Simulation summary

Crystal & Symmetry & Case & Theory & Remark & Result \\
\hline
ordered Hf$_{0.5}$Zr$_{0.5}$O$_2$ & Pc, no. 7 & La-C pair (La$_\text{Hf}$–C$_\text{O}$), polar orthorhombic phase, Hf and Zr in alternate (001) planes, charge 0, spin 1/2, on the O site with 2 Hf and 2 Zr at a mean 2.19 Å, about C1 symmetry, nucleus: O with 1 C at 1.40 Å, 1 Hf at 2.30 Å and 2 Zr at 2.30 Å, 1.4 Å from the atom with the most spin & HSE06 & this charge is never the stable one & isotropic ¹⁷O hyperfine coupling a -15.0 MHz; axial ¹⁷O hyperfine coupling b (A∥ = a + 2b) -22.7 MHz; quadrupole coupling eQVzz/h of ¹⁷O -7.03 MHz; field-gradient asymmetry η 0.39; net spin on the atom (in its Voronoi cell) 0.133 electrons; net s spin on the atom (in its PAW sphere) 0.002 electrons \\
monoclinic HfO2 & P21/c & N on O's site next to Sn on Hf's site, charge 0, spin 1/2, on the O site with 3 Hf at a mean 2.08 Å, about C1 symmetry, nucleus: O with 3 Hf at 2.04 to 2.15 Å, 2.75 Å from the atom with the most spin & r²SCAN on HSE06 geometries & this charge is never the stable one; in a test radical the isotropic part was over 25% off the all-electron value & isotropic ¹⁷O hyperfine coupling a -15.7 MHz; axial ¹⁷O hyperfine coupling b (A∥ = a + 2b) -7.04 MHz \\
HfSiO4 & I41/amd & Al on Si's site next to Si on Hf's site, charge 0, spin 1/2, about C1 symmetry, nucleus: O with 1 Si at 1.78 Å and 1 Al at 1.87 Å, with the most spin & DD-PBE0 on HSE06 geometries & a lower, rearranged state exists & isotropic ¹⁷O hyperfine coupling a -87.4 MHz; axial ¹⁷O hyperfine coupling b (A∥ = a + 2b) -85.4 MHz; quadrupole coupling eQVzz/h of ¹⁷O 9.94 MHz; net spin on the atom (in its Voronoi cell) 0.528 electrons \\
tetragonal strontium titanium trioxide & - & substitutional Pt on the Ti site, charge -1, spin 1/2, about C1 symmetry, nucleus: O with 1 Ti at 1.92 Å, 1 Pt at 2.00 Å and 4 Sr at 2.63 to 2.90 Å, 2.0 Å from the atom with the most spin & HSE06 & some of the distortion may be the host's own & isotropic ¹⁷O hyperfine coupling a -13.2 MHz; axial ¹⁷O hyperfine coupling b (A∥ = a + 2b) -2.21 MHz; quadrupole coupling eQVzz/h of ¹⁷O -5.87 MHz; field-gradient asymmetry η 0.04; net spin on the atom (in its Voronoi cell) 0.011 electrons; net s spin on the atom (in its PAW sphere) 0.001 electrons \\
MgO & Fm-3m & Mn on Mg's site, charge 0, spin 5/2, about Oh symmetry, nucleus: O with 5 Mg at 2.06 to 2.11 Å and 1 Mn at 2.16 Å, 2.16 Å from the atom with the most spin, mean of 6 alike & DD-PBE0 on HSE06 geometries & - & isotropic ¹⁷O hyperfine coupling a -8.13 MHz; axial ¹⁷O hyperfine coupling b (A∥ = a + 2b) -1.16 MHz; quadrupole coupling eQVzz/h of ¹⁷O -0.25 MHz; net spin on the atom (in its Voronoi cell) 0.059 electrons \\
quartz (silicon(IV) oxide) & P3$_2$21, no. 154 & Li-Al pair (Li$_\text{i}$–Al$_\text{Si}$), charge +1, spin 1/2, about C1 symmetry, nucleus: O with 2 Si at 1.60 to 1.64 Å, 2.52 Å from the atom with the most spin & r²SCAN on HSE06 geometries & HSE06, which gave the structure, may spread the hole too far; in a test radical the isotropic part was over 25% off the all-electron value & isotropic ¹⁷O hyperfine coupling a -17.1 MHz; axial ¹⁷O hyperfine coupling b (A∥ = a + 2b) -18.7 MHz \\
zirconium(IV) silicate & I4$_1$/amd, no. 141 & substitutional Y on the Zr site, charge +1, spin 1, about C1 symmetry, nucleus: O with 1 Si at 1.66 Å and 2 Zr at 2.22 to 2.28 Å, 2.45 Å from the atom with the most spin & r²SCAN on HSE06 geometries & in a test radical the isotropic part was over 25% off the all-electron value & isotropic ¹⁷O hyperfine coupling a -21.6 MHz; axial ¹⁷O hyperfine coupling b (A∥ = a + 2b) -21.0 MHz \\
beta-Ga2O3 & C2/m & Li on Ga's site next to N on O's site, charge +2, spin 1/2, on the Ga site with 4 O at a mean 1.84 Å and the O site with 3 Ga at a mean 1.87 Å, about C1 symmetry, nucleus: O with 1 N at 1.34 Å, 1 Li at 1.88 Å and 1 Ga at 2.15 Å, 1.34 Å from the atom with the most spin & DD-PBE0 on HSE06 geometries & - & isotropic ¹⁷O hyperfine coupling a -20.4 MHz; axial ¹⁷O hyperfine coupling b (A∥ = a + 2b) -34.5 MHz; quadrupole coupling eQVzz/h of ¹⁷O -13.2 MHz; net spin on the atom (in its Voronoi cell) 0.183 electrons \\
α-aluminum(III) oxide & R-3c, no. 167 & F-Ca pair (F$_\text{O}$–Ca$_\text{Al}$), charge +2, spin 1, about C1 symmetry, nucleus: O with 4 Al at 1.88 to 2.13 Å and 1 O at 2.14 Å, 7.11 Å from the atom with the most spin & DD-PBE0 on HSE06 geometries & - & isotropic ¹⁷O hyperfine coupling a -31.7 MHz; axial ¹⁷O hyperfine coupling b (A∥ = a + 2b) -41.1 MHz; quadrupole coupling eQVzz/h of ¹⁷O -8.80 MHz; net spin on the atom (in its Voronoi cell) 0.498 electrons \\
bixbyite diindium trioxide & Ia-3, no. 206 & substitutional Te on the O site, charge +1, spin 1/2, about C1 symmetry, nucleus: O with 3 In at 2.18 to 2.22 Å and 1 Te at 2.25 Å, 2.25 Å from the atom with the most spin & PBEsol on HSE06 geometries & this charge is never the stable one & isotropic ¹⁷O hyperfine coupling a -115 MHz; axial ¹⁷O hyperfine coupling b (A∥ = a + 2b) -30.7 MHz; quadrupole coupling eQVzz/h of ¹⁷O -4.42 MHz; net spin on the atom (in its Voronoi cell) 0.204 electrons \\
monoclinic zirconium(IV) oxide & P2$_1$/c, no. 14 & Hf-Ge pair (Hf$_\text{Zr}$–Ge$_\text{Zr}$), charge +1, spin 1/2, about C1 symmetry, nucleus: O with 1 Ge at 1.92 Å, 1 Hf at 2.26 Å and 2 Zr at 2.28 to 2.79 Å, 2.46 Å from the atom with the most spin & DD-PBE0 on HSE06 geometries & - & isotropic ¹⁷O hyperfine coupling a -16.1 MHz; axial ¹⁷O hyperfine coupling b (A∥ = a + 2b) -18.1 MHz; quadrupole coupling eQVzz/h of ¹⁷O -4.44 MHz; net spin on the atom (in its Voronoi cell) 0.107 electrons \\
cubic yttrium sesquioxide & - & N-Al pair (N$_\text{O}$–Al$_\text{Y}$), charge 0, spin 1/2, on the Y site with 6 O at a mean 2.28 Å, about C1 symmetry, nucleus: O with 1 Al at 1.85 Å and 3 Y at 2.33 to 2.41 Å, 2.9 Å from the atom with the most spin & PBEsol on HSE06 geometries & - & isotropic ¹⁷O hyperfine coupling a -4.31 MHz; axial ¹⁷O hyperfine coupling b (A∥ = a + 2b) -4.20 MHz; quadrupole coupling eQVzz/h of ¹⁷O -1.45 MHz; net spin on the atom (in its Voronoi cell) 0.025 electrons \\
alpha-quartz GeO2 & P3121 & P on Ge's site next to Y on Ge's site, charge +1, spin 1/2, about C1 symmetry, nucleus: O with 1 Ge at 1.81 Å and 1 Y at 2.48 Å, with the most spin & DD-PBE0 on HSE06 geometries & a lower, rearranged state exists & isotropic ¹⁷O hyperfine coupling a -52.3 MHz; axial ¹⁷O hyperfine coupling b (A∥ = a + 2b) -138 MHz; quadrupole coupling eQVzz/h of ¹⁷O -14.7 MHz; net spin on the atom (in its Voronoi cell) 0.955 electrons \\
anatase titanium(IV) oxide & I4$_1$/amd, no. 141 & N-N pair (N$_\text{O}$–N$_\text{O}$), charge -1, spin 1/2, about C1 symmetry, nucleus: O with 3 Ti at 1.92 to 2.00 Å, 2.53 Å from the atom with the most spin & PBEsol on HSE06 geometries & this charge is never the stable one & isotropic ¹⁷O hyperfine coupling a -0.80 MHz; axial ¹⁷O hyperfine coupling b (A∥ = a + 2b) -2.69 MHz; quadrupole coupling eQVzz/h of ¹⁷O -0.75 MHz; net spin on the atom (in its Voronoi cell) 0.018 electrons \\
hexagonal lanthanum sesquioxide & - & vacancy-Ge pair (Vac$_\text{La}$–Ge$_\text{La}$), charge -1, spin 1/2, about C1 symmetry, nucleus: O with 4 La at 2.37 to 2.48 Å, 2.78 Å from the atom with the most spin & r²SCAN on HSE06 geometries & this charge is never the stable one; in a test radical the isotropic part was over 25% off the all-electron value & isotropic ¹⁷O hyperfine coupling a -12.0 MHz; axial ¹⁷O hyperfine coupling b (A∥ = a + 2b) -12.2 MHz \\
C & Fd-3m & O on C's site next to a vacancy of C, charge +1, spin 1/2, about Cs symmetry, nucleus: O with 3 C at 1.54 Å, part of the defect, 2.75 Å from the atom with the most spin & r²SCAN on HSE06 geometries & may be spin-contaminated; in a test radical the isotropic part was over 25% off the all-electron value & isotropic ¹⁷O hyperfine coupling a -1.88 MHz; axial ¹⁷O hyperfine coupling b (A∥ = a + 2b) -1.68 MHz \\
wurtzite zinc monoxide & P6$_3$mc, no. 186 & Li-Ag pair (Li$_\text{Zn}$–Ag$_\text{Zn}$), charge -1, spin 1/2, about Cs symmetry, nucleus: O with 3 Zn at 1.94 to 1.95 Å and 1 Ag at 2.31 Å, 2.31 Å from the atom with the most spin, mean of 2 alike & HSE06 & - & isotropic ¹⁷O hyperfine coupling a -22.8 MHz; axial ¹⁷O hyperfine coupling b (A∥ = a + 2b) -13.6 MHz; net spin on the atom (in its Voronoi cell) 0.076 electrons; net s spin on the atom (in its PAW sphere) 0.003 electrons; net p spin on the atom (in its PAW sphere) 0.070 electrons \\